First-principles data

r²SCAN+rVV10 run on SbF3 [R-3, no. 148] finished: effective mass of electrons = 1.70 m0
r²SCAN run on FeYBN [P4/nmm, no. 129] finished: magnitude of e²qQ/h at the B site = 1.33 MHz, highest nuclear quadrupole resonance frequency of boron = 0.666 MHz, Vzz at the N nucleus = -0.36 ×10²¹ V/m², ηQ(N) = 0.00, magnitude of e²qQ/h at the N site = 0.179 MHz, highest nuclear quadrupole resonance frequency of nitrogen = 0.135 MHz
r²SCAN run on OsCa2IO6 [C2/m, no. 12] finished: ⟨q_Bader⟩(Ca) = 1.63 e, ⟨q_Bader⟩(Os) = 2.75 e, ⟨q_Bader⟩(I) = 0.57 e, ⟨q_Bader⟩(O) = -1.10 e
r²SCAN run on SnNi2Ba [R-3m, no. 166] (remark: metallic, and in good metals electrons carry most of the heat) finished: B/G = 2.44, speed of sound (longitudinal) = 3.90 km/s, sound velocity vT (shear mode) = 2.01 km/s, Debye velocity = 2.25 km/s, Debye temperature TD = 234 K, minimum lattice thermal conductivity κ_min = 0.54 W/(m K)
r²SCAN run on AlRh4Mg3Y16 [R3m, no. 160] finished: magnitude of e²qQ/h at the Al site = 0.739 MHz, highest nuclear quadrupole resonance frequency of aluminum = 0.222 MHz
r²SCAN+U run on Co3TeO6 [R3, no. 146] finished: modulus of elasticity in shear = 63.2 GPa, tensile modulus = 169 GPa, negative ratio of transverse to axial strain = 0.33, D_calc = 6.15 g cm⁻³, incompressibility K = 168 GPa, universal anisotropy index A^U = 0.36
r²SCAN run on ZnZr3S [Cmcm, no. 63] finished: interband contribution to ε2 at 3 eV = 13, interband contribution to ε2 at 5 eV = 7.6
r²SCAN run on AuAgPtPd [R3m, no. 160] finished: ε′(633 nm) = -13, dielectric loss factor ε″ at 633 nm wavelength = 17
r²SCAN+U shifted to the HSE06 gap run on Rb3Ba2UO6 [C2/m] finished: refractive index along c* at a wavelength of 589 nm = 1.84, index of refraction along a at a wavelength of 589 nm = 1.89, index of refraction for b-polarized light (589 nm) = 1.90
r²SCAN+rVV10 run on AgSn4Se5 [I4/m] finished: calculated fundamental gap including spin–orbit effects = 0.00 eV
r²SCAN+U run on FeNiFrF6 [Imma, no. 74] finished: ⟨q_Bader⟩(Fr) = 0.96 e, ⟨q_Bader⟩(Ni) = 1.52 e, ⟨q_Bader⟩(Fe) = 2.15 e, ⟨q_Bader⟩(F) = -0.77 e
r²SCAN+rVV10 run on UAuFrTe3 [Cmcm, no. 63] finished: Vzz at the Fr nucleus = 11.9 ×10²¹ V/m², ηQ(Fr) = 0.39